Simulation summary

PBEsol molecular dynamics gives one impact of a neutral 25 eV Ar atom on mixed H/Cl-terminated Si(111) obtained by exchanging 5.2 H per nm² for Cl on the fully H-capped top Si atoms (incident along the normal, on a line that passes 1.16 Å from Cl 2.0 Å above the top and 1.16 Å from Si 0.1 Å below the top, slab at 0 K) (remark: not checked against measurements; one trajectory, not a mean) a maximum depth d_max of Ar below the topmost host atom (negative above it) of -0.84 angstrom and a maximum energy imparted to any substrate atom of 8.13 eV.